compound, space group, case, theory, remark, result, experimental value
CdSb-type zinc monoarsenide, -, -1.6% uniaxial strain along [010], HSE, -, calculated minimum vertical band gap 1.406 eV, -
ZnRh₃Sr₂, "R3̄m, No. 166", on the lattice of La2Rh3Zn, GGA-PBEsol, -, (ρλ)_c 64.08 10⁻¹⁶ Ω m², -
Hg2Zn4TeSSe4, C2, -, HISS, -, isotropic aggregate V_P 3.908 km/s; shear sound speed (polycrystalline) 2.017 km/s; Debye temperature (elastic) 230.1 K, -
Ga5P4Sb, Imm2, +1% biaxial strain in the (100) plane, r²SCAN, -, lowest zone-centre optic mode frequency (negative when imaginary) 63.03 1/cm, -
Zr₂HfSe₃S₃, "P1, No. 1", -, MACE-MPA-0+D3(BJ) (machine-learned potential), -, ΔH_f -1.52 eV/atom, -
GaLaCaSi, "Amm2, No. 38", -, GGA-PBEsol, -, VRH Poisson's ratio 0.242; isotropic aggregate V_P 4.779 km/s; shear sound speed (polycrystalline) 2.787 km/s; Debye temperature (elastic) 314.5 K, -
AuK₃CsCl₃, "Pm3̄m, No. 221", -, LDA, -, mean atomic volume 32.6 A^3/atom, -
NiCu₃, "I4/mmm, No. 139", -, r²SCAN, -, electron-phonon resistivity at 300 K 2.3 uOhm cm, "Cu0.75Ni0.25 (alloy, Fm-3m): resistivity 30.6 μΩ cm (polycrystal, 293 K, annealed, nominal composition)"
VZrBr₆, "P3̄1m, No. 162", -, rVV10, -, C44 3.96 GPa; maximum zone-centre phonon frequency ω_max of the modelled cell 256.8 1/cm; largest atomic spin magnetic moment 2.384 Bohr magnetons; VRH Poisson's ratio 0.287, -
MgPb₄S₅, "R3̄m, No. 166", at 1 GPa, LDA, -, mean atomic volume 22.8 A^3/atom, -
SbOCl₂Br, "C2/m, No. 12", -, rVV10, -, bulk elastic modulus 23 GPa, -
AlZn₂Ca, "R3̄m, No. 166", -, rev-vdW-DF2, doubtful: it includes the strain energy of another functional's geometry, ΔH_f -0.23 eV/atom, -
Rh5InAl4, P4/mmm, -, GGA-PBEsol, -, C33 289.0 GPa; C44 103.8 GPa; VRH Poisson's ratio 0.289; isotropic aggregate V_P 6.109 km/s; shear sound speed (polycrystalline) 3.329 km/s; Debye temperature (elastic) 461.3 K, -
Ni₂IrNbTa₂, "I4mm, No. 107", -, SOGGA, -, mean atomic volume 14.4 A^3/atom, -
K₃O₄Br, "I4/mmm, No. 139", -, HSEsol, -, D(E) averaged from about 0.2 eV below to about 0.2 eV above E_F 1.172 states/eV per atom, -
Mg5TiGa2, C222, -, r²SCAN, -, mass density 3.317 g/cm^3; average distance from each atom to its closest neighbor 2.932 Å; lattice constant a 6.025 Å; lattice constant b 8.528 Å; c-axis lattice parameter 6.019 Å; average distance from the Ga site to its 12 nearest neighbors 3.014 Å, -
SnAlTi₄, "C2/m, No. 12", -, GGA-PBEsol, -, electron-phonon resistivity at 300 K 34.4 uOhm cm, -
BaSr2S3, P-3m1, -, GGA-PBEsol, -, ΔH_f -2.17 eV/atom, -
CrHf₂N₃, "Immm, No. 71", -, r²SCAN, -, longest center-to-vertex distance in the Cr coordination polyhedron 2.240 Å, -
VRuNi, P-6m2, -, r²SCAN, without LO-TO splitting, maximum zone-center phonon frequency (no LO-TO splitting) 287 1/cm, -
AlTiNb₂C₂, "P6₃mc, No. 186", -, GGA-PBEsol, -, mean atomic volume 13.0 A^3/atom, -
VZrC, "Cmmm, No. 65", on the lattice of TiVC, HSE, -, calculated band gap 0.00 eV, -
AgCu₃Ta₆, "Amm2, No. 38", -, PET-OMAD-S (machine-learned potential), -, ΔH_f 0.08 eV/atom, -
CdScLaHg, "F4̄3m, No. 216", -, r²SCAN, -, mean atomic volume 26.2 A^3/atom, -